compound & system & functional & remark & result \\
\hline
cleavage of the Y–O bond of Y(OH)$_2$(H$_2$O)–OSi(OH)$_3$, a molecular model of yttrium silicate, by H$_2$O$_2$ in aqueous solution with retention of the O–O linkage & 1 M etchant, 3 more waters treated explicitly, bond from the metal to the incoming group forms first & ωB97M-V/C-PCM//B3LYP-D4 & this method missed its lab check; includes the metal's uptake of water; the metal may hold too few waters; forms with a further bridge, which can be much lower, were left out & Gibbs energy of the first transition state relative to the separated reactants (Y-O forms and H transfer, 25 °C) -72.3 kJ/mol; Gibbs energy of the intermediate relative to the separated reactants (with the bond whole and a new group other than water on the metal, 25 °C) -102.9 kJ/mol; Gibbs energy of the second transition state relative to the separated reactants (Y-O breaks, 25 °C) -64.0 kJ/mol; Gibbs energy of the product complex relative to the separated reactants (25 °C) -66.1 kJ/mol \\
the aqueous oxidation of the Si-Si bond of SiF-Si at a corner of a ten-atom cage cut from silicon and capped with H, as on a (111) face (a cluster model of silicon) by HO2⁻ & 3 further explicit waters, etchant at 1 mol/L, multistep oxidation & ωB97M-V/C-PCM//B3LYP-D4 & this method missed its lab check; no saddle was found, so a constrained structure stands in for it & Gibbs energy of the first transition state relative to the separated reactants (Si-O forms, 25 °C) 34.4 kJ/mol \\
hydrolysis of the Si–O bond of Si(OH)$_3$-OH in aqueous solution & +2 explicit H2O, pure H2O, associative & r2SCAN-D4/SMD//B3LYP-D4 & this method missed its lab check; in ωB97M-V/SMD it lies below a neighboring minimum, so is no barrier from that side & Gibbs energy of the first transition state relative to the separated reactants (Si-O forms and 2 H transfers, 25 °C) 77.8 kJ/mol; Gibbs energy of the second transition state relative to the separated reactants (Si-O breaks and 2 H transfers, 25 °C) 78.4 kJ/mol \\
the aqueous cleavage of the Ge-Ge bond of Ge(GeH3)(OH)2-GeH3 (a cluster model of germanium) by water & 4 further explicit waters, in pure water, associative path & r2SCAN-D4/SMD//B3LYP-D4 & this method missed its lab check; in ωB97M-V/SMD it lies below a neighboring minimum, so is no barrier from that side & Gibbs energy of the first transition state relative to the separated reactants (Ge-O forms and 2 H transfers, 25 °C) 70.4 kJ/mol; Gibbs energy of the second transition state relative to the separated reactants (Ge-Ge breaks, 25 °C) 117.6 kJ/mol; Gibbs energy of the third transition state relative to the separated reactants (H transfer, 25 °C) 110.5 kJ/mol \\
aqueous cleavage of the Si-N bond of Si(OSiH3)3-NHSiH3 (a cluster model of silicon oxynitride) by HO2⁻ (keeping its O-O bond) & 3 extra explicit H2O, [etchant] = 1 M, associative pathway & ωB97M-V/C-PCM//B3LYP-D4 & this method missed its lab check & Gibbs energy of the first transition state relative to the separated reactants (Si-O forms, 25 °C) 23.0 kJ/mol; Gibbs energy of the first intermediate relative to the separated reactants (adduct, 25 °C) -1.9 kJ/mol; Gibbs energy of the second intermediate relative to the separated reactants (adduct, 25 °C) 30.7 kJ/mol; Gibbs energy of the product complex relative to the separated reactants (25 °C) -17.1 kJ/mol \\
Si-O hydrolysis step in acidic wet etching of low-k OSG (modeled by the Si(CH$_3$)(OH)$_2$-OSiH$_3$ cluster) with aqueous H$_3$O⁺ & 4 extra explicit H2O, [etchant] = 1 M, associative pathway & LC-ωPBE-D3(BJ)/SMD//B3LYP-D4 & this method missed its lab check; in ωB97M-V/SMD it lies below a neighboring minimum, so is no barrier from that side; probably too high, as the hydronium must stay beside the bond & Gibbs energy of the first transition state relative to the separated reactants (Si-O forms and 2 H transfers, 25 °C) 78.2 kJ/mol \\
breaking of the silicon-silicon bond in SiH(SiH$_3$)F-SiH$_3$ (a molecular model of silicon) by the OH⁻ ion in water & 3 extra explicit H2O, [etchant] = 1 M, associative pathway & ωB97M-V/SMD//B3LYP-D4 & this method missed its lab check & Gibbs energy of the first transition state relative to the separated reactants (Si-O forms and 2 H transfers, 25 °C) 30.0 kJ/mol \\
aqueous-phase reaction of NH$_2$O⁻ with GeH$_2$(OH)-GeH$_3$ (Ge cluster model) that breaks the Ge-Ge bond & 3 extra explicit H2O, [etchant] = 1 M, associative pathway & ωB97M-V/SMD//B3LYP-D4 & this method missed its lab check; no saddle was found, so a constrained structure stands in for it & Gibbs energy of the first transition state relative to the separated reactants (Ge-O forms, 25 °C) 27.6 kJ/mol \\
Si-H cleavage by NH$_2$O⁻(aq) in Si(SiH$_3$)F$_2$-H (cluster model for Si) & 3 extra explicit H2O, [etchant] = 1 M, associative pathway & PBE0-D3(BJ)/SMD//B3LYP-D4 & this method missed its lab check; in ωB97M-V/SMD it lies below a neighboring minimum, so is no barrier from that side & Gibbs energy of the first transition state relative to the separated reactants (Si-O forms and H transfer, 25 °C) 23.2 kJ/mol \\
aqueous cleavage of the Si-O bond of Si((CH2)3NH2)(OH)2-OSiH3 (a cluster model of a low-k film or a silane's monolayer) by water (helped by H3PO4) & 3 extra explicit H2O, [etchant] = 1 M, associative pathway & ωB97M-V/C-PCM//B3LYP-D4 & this method missed its lab check; in ωB97M-V/SMD it lies below a neighboring minimum, so is no barrier from that side & Gibbs energy of the first transition state relative to the separated reactants (Si-O forms and H transfer, 25 °C) 35.5 kJ/mol \\
the aqueous cleavage of the Si-N bond of Si(NHSiH3)F2-NHSiH3 (a cluster model of silicon nitride) by OH⁻ with N(CH3)4⁺ & 3 further explicit waters, etchant at 1 mol/L, its parts already together, associative path & PBE0-D3(BJ)/SMD//B3LYP-D4 & this method missed its lab check; in ωB97M-V/SMD it lies below a neighboring minimum, so is no barrier from that side; the vibrations don't confirm a saddle & Gibbs energy of the first transition state relative to the separated reactants (Si-O forms and H transfer, 25 °C) 25.1 kJ/mol \\
oxidative attack of Br2 on the Al–P bond of the AlCl2(H2O)–PH2 cluster model of AlP in water & 1 M etchant, +3 explicit H2O, multi-step oxidation & LC-ωPBE-D3(BJ)/SMD//B3LYP-D4 & this method missed its lab check; no saddle was found, so a constrained structure stands in for it; includes the metal's uptake of water; the metal may hold too few waters & Gibbs energy of the first transition state relative to the separated reactants (P-Br forms and Br-Br breaks, 25 °C) -3.4 kJ/mol \\